First-principles data

Task: estimate the HSE result for O-vacancy defect near the interface of an amorphous HfO2 film on amorphous In3GaZn2O8 (2.8 Å into the amorphous In3GaZn2O8 from interface 2, at a site bonded to 3 In + 1 Zn) (remark: one site in one model; a metastable level; the glass itself may hold the carrier; this method missed its lab check).
Answer: thermodynamic charge-state transition energy (+1/0) measured from the valence band top of amorphous In3GaZn2O8 2.12 eV, EC − Et (+1/0, a-In3GaZn2O8) 0.15 eV, thermodynamic charge-state transition energy (+1/0) measured from the valence band top of amorphous HfO2 2.19 eV and EC − Et (+1/0, a-HfO2) 3.36 eV

Q: What does r²SCAN give for a nitrogen interstitial defect in monoclinic hafnium oxide (charge -1, on the O site with 3 Hf at 2.04 to 2.14 Å) (remark: such values missed their lab check)?
A: The initial-state ΔBE(O 1s) vs. defect-free crystal (single atom at r = 1.5 Å from defect center) is 1.39 eV, the initial-state ΔBE(O 1s) vs. defect-free crystal (single atom at r = 2.5 Å from defect center) is -0.36 eV, the initial-state O 1s core-level binding energy shift relative to pristine bulk for an atom 2.7 Å from the defect center (3rd highest value among 3 inequivalent site types at that distance) is -0.34 eV, the mean initial-state O 1s binding energy shift from the pristine crystal for 2 atoms at 2.7 Å from the defect centre, 2nd highest in value of 3 inequivalent sets there is -0.22 eV, the O 1s binding energy shift from the defect-free crystal in the initial-state approximation, for one atom 2.7 Å from the defect centre (highest value of 3 site types at this distance) is -0.13 eV and the initial-state ΔBE(O 1s) vs. defect-free crystal (single atom at r = 2.9 Å from defect center) is -0.19 eV.

Task: estimate the r2SCAN-D4/SMD//B3LYP-D4 with no outer waters result for the solution-phase equilibrium NH3 + [Mn(NH3)(H2O)6]²⁺ ⇌ [Mn(NH3)2(H2O)4]²⁺ + 2 H2O (solvent: water) (remark: the same calculation in ωB97M-V/SMD missed its lab check; the method's mean absolute error on like measurements is 8.8 log units).
Answer: log K for binding at 25 °C 7.6

Q: What does r2SCAN+rVV10//rev-vdW-DF2 give for TiHF3* + H* → TiF3* + H2* on γ-TiAl(110) (Al termination) (remark: the same calculation in rev-vdW-DF2 missed its lab check; the saddle is only one stage's, and another may be higher; DFT didn't follow the whole path; the slab's lower magnetic state isn't used)?
A: The activation energy relative to the separately adsorbed reactants is 1.41 eV.

Q: What does PBE0-D3(BJ)//ωB97X-D3(BJ) give for gaseous La(SH) (name: (sulfanyl)lanthanum) (remark: not checked against measurements)?
A: The adiabatic ionisation energy is 5.63 eV, the electron affinity at the fixed neutral geometry is 0.83 eV, the AEA is 0.85 eV and the vertical electron detachment energy of the anion is 0.92 eV.

Q: What does ωB97M-V/SMD//B3LYP-D4 with no outer waters give for the aqueous half-reaction [CrO2Cl(OH)] + 2 H2O + 3 H⁺ + 3 e⁻ ⇌ [CrCl(OH)2(H2O)3] (remark: this method missed its lab check; the method's mean absolute error on like measurements is 0.49 V)?
A: The E° vs SHE is 1.52 V.

Task: estimate the HSE06-D3(BJ)//r2SCAN+rVV10 result for the reaction O-H* + Ru(dmbd)(CO)3 → O-Ru(CO)3(dmbd·H)* (Ru(dmbd)(CO)3 = tricarbonyl(2,3-dimethylbutadiene)ruthenium) at a full inhibitor layer of butylphosphonic acid (bound by BuPO3H2 + OH* → PC4H10O3* + H2O; 3.4 per nm²) on amorphous SiO2 with 4.1 OH per nm² (1.45 nm² cell) (remark: not checked against measurements; from a constrained structure, not a true saddle; one patch of a glass that a learned potential made; the slab has a lower form).
Answer: transition-state energy relative to the separated reactants 4.81 eV and ETS − EIS, with the adsorbed state as initial state (IS) 5.57 eV

Task: estimate the r2SCAN+rVV10 result for an F atom (bonded to C, and to Zr of the surface) of intact adsorbed hexafluoroacetylacetone (enol) on clean m-ZrO2(-111) (coverage 0.75 per nm²) (remark: at best metastable, as a reacted form is lower).
Answer: F-C bond distance 1.42 Å, F–Zr bond length to the surface 2.47 Å and vertical position with respect to the top non-H surface atom prior to adsorption 1.1 Å

Task: estimate the r2SCAN ΔSCF on r2SCAN+rVV10 geometries result for an N atom (bonded to 2 C and As; one of 3 alike) of gaseous tris(dimethylamino)arsine (As(NMe2)3) (isolated molecule) (remark: its lab check passed, but lacked some of these elements).
Answer: N 1s CEBE (vs. vacuum, calibrated to one measured line) 403.63 eV, N 1s chemical shift referenced to the nitrogen atom bonded to 3 H in the free NH3 molecule -1.89 eV, N 1s binding-energy shift excluding final-state relaxation, relative to N coordinated to 3 H in gaseous NH3 0.29 eV and N 1s BE shift due to final-state effects, referenced to N with 3 bonded H neighbors in NH3 vapor -2.18 eV

Task: estimate the rev-vdW-DF2 result for Si-terminated TiSi(210) (lattice constants b < c < a) with adsorbed SiHCH3 (remark: this method missed its lab check).
Answer: E_form (ref. CH4(g), SiH4(g), H2(g)) -0.47 eV

Q: What does rev-vdW-DF2 give for cyclo[CH2CHCHCHCHCH](ads) on Ru(10-15)?
A: The adsorbate net charge from Bader charge analysis is -0.26 e, the adsorbate-induced work function change, one adsorbate per 1.35 nm² is -0.51 eV and the upper end of the adsorbate's harmonic vibrational spectrum is 3084 cm-1.

Q: What does HSE06 on r2SCAN+rVV10 geometries give for polar orthorhombic (Pca21) ZrO2 with Gd on 6.25% of the cation sites and compensating vacancies on 1.56% of the O sites ((001) film at +2% biaxial strain, one quasi-random Zr30Gd2O63 cell, uniform polarization reversal with the polar and spacer layers swapping roles) (remark: not checked against measurements; the path passes a structure below both polar states; may be too low, as this method's own top may lie elsewhere)?
A: The polarization switching barrier is 5.3 meV per formula unit.